Calculated properties

PdAuO2 [C2/m]
functional: HSE06 with spin-orbit coupling
ΔE_g (smallest vertical gap minus band gap, HSE06 with SOC): 0.45 eV
HSE06 band gap reduction due to spin-orbit coupling: 0.09 eV

K2SnAs2S6 [P-3]
functional: HSE06 with spin-orbit coupling
ΔE_g (smallest vertical gap minus band gap, HSE06 with SOC): 0.30 eV
HSE06 band gap reduction due to spin-orbit coupling: 0.00 eV

emplectite BiCuS2
functional: HSE06 with spin-orbit coupling
ΔE_g (smallest vertical gap minus band gap, HSE06 with SOC): 0.15 eV
HSE06 band gap reduction due to spin-orbit coupling: 0.21 eV

AgSc5S8 [F-43m]
functional: HSE06 with spin-orbit coupling
ΔE_g (smallest vertical gap minus band gap, HSE06 with SOC): 0.00 eV
HSE06 band gap reduction due to spin-orbit coupling: 0.01 eV

In2GeSe [P-4m2]
functional: HSE06 with spin-orbit coupling
ΔE_g (smallest vertical gap minus band gap, HSE06 with SOC): 0.00 eV
HSE06 band gap reduction due to spin-orbit coupling: 0.06 eV

ordered CuGa0.5Al0.5S2 [I-4]
functional: HSE06 with spin-orbit coupling
ΔE_g (smallest vertical gap minus band gap, HSE06 with SOC): 0.00 eV
HSE06 band gap reduction due to spin-orbit coupling: 0.01 eV

cubic spinel AgIn5S8 [F-43m]
functional: HSE06 with spin-orbit coupling
ΔE_g (smallest vertical gap minus band gap, HSE06 with SOC): 0.05 eV
HSE06 band gap reduction due to spin-orbit coupling: 0.01 eV